Computed values

When TiWSi$_2$ (space group P$\bar{6}$m2, no. 187) is calculated with PW91, the energy of formation is -0.2 eV per atom.
When elpasolite-type InAgCs$_2$F$_6$ is calculated with r²SCAN, the energy of formation is -2.6 eV per atom.
When MgSnS$_2$ (space group P4mm, no. 99) is calculated with PBE+D2 (remark: doubtful: it includes the strain energy of another functional's geometry), the energy of formation is -0.7 eV per atom.
We ran r²SCAN on CsAg3S2 (space group C2/m) and found that its energy of formation is -0.5 eV per atom.
We ran SevenNet-0 (machine-learned potential) on Sb$_2$SeTe$_2$ (space group Cm, no. 8) (remark: doubtful: it includes the strain energy of another functional's geometry) and found that its energy of formation is -0.1 eV per atom.
When TiTaC (space group P3m1) is calculated with GGA-PBE, the energy of formation is -0.6 eV per atom.
We ran GGA-PBEsol on AlIn$_3$Ni$_2$ (space group Cmmm, no. 65) and found that its energy of formation is -0.2 eV per atom.
We ran r2SCAN+rVV10 on an isolated sheet of titanium trichloride (remark: doubtful: it includes the strain energy of another functional's geometry) and found that its energy of formation is -1.9 eV per atom.
When ScY$_2$BN$_4$ (space group Cm, no. 8) is calculated with MACE-MPA-0 (machine-learned potential), the energy of formation is -1.3 eV per atom.
We ran GGA-PBE on Re$_2$S$_3$Se (space group P3m1, no. 156) (remark: doubtful: it includes the strain energy of another functional's geometry) and found that its energy of formation is -0.2 eV per atom.
We ran PBE+D3(BJ) on Hg2ZnTe3 (space group C2) and found that its energy of formation is -0.1 eV per atom.
We ran GGA-PBEsol on AgSb$_2$Au (space group Cmmm, no. 65) (remark: doubtful: it includes the strain energy of another functional's geometry) and found that its energy of formation is 0.2 eV per atom.
We ran PET-MAD-S 1.6 (machine-learned potential) on Y$_4$AsPSe$_3$ (space group P$\bar{6}$m2, no. 187) and found that its energy of formation is -1.7 eV per atom.
We ran GGA-PBE on VNbO4 (space group Cmmm) (remark: doubtful: it includes the strain energy of another functional's geometry) and found that its energy of formation is -2.5 eV per atom.
When cubic NbSrO$_3$ is calculated with GGA-PBEsol, the energy of formation is -2.9 eV per atom.
We ran WC on Ta$_2$ScLuO$_8$ (space group P2, no. 3) (remark: doubtful: it includes the strain energy of another functional's geometry) and found that its energy of formation is -3.3 eV per atom.
We ran GGA-PBEsol on PbSiGe2 (space group P-4m2) and found that its energy of formation is 0.2 eV per atom.
When titanium arsenide (space group Fm$\bar{3}$m, no. 225) is calculated with MACE-MPA-0 (machine-learned potential), the energy of formation is -0.9 eV per atom. Measurements on TiAs (P63/mmc) find a formation enthalpy of -149.7 kJ/mol.
We ran DFT-LDA on MoGeSi (space group P4mm, no. 99) and found that its energy of formation is -0.4 eV per atom.
When SnSiS$_4$ (space group C2, no. 5) is calculated with SevenNet-l3i5 (machine-learned potential), the energy of formation is -0.4 eV per atom.
When gallium phosphide is calculated with GGA-PBE, the energy of formation is -0.4 eV per atom. Experimentally, GaP (F-43m) has a formation enthalpy of -102.5 kJ/mol (cubic, 298 K).
We ran GGA-PBE on Zr8CN7 (space group C2/m) and found that its energy of formation is -1.6 eV per atom.
When GaCu$_2$Ag (space group F$\bar{4}$3m, no. 216) is calculated with MACE-MPA-0 (machine-learned potential), the energy of formation is 0.0 eV per atom.
We ran rSCAN on AlTlTiAs$_2$ (space group P$\bar{4}$m2, no. 115) (remark: doubtful: it includes the strain energy of another functional's geometry) and found that its energy of formation is -0.3 eV per atom.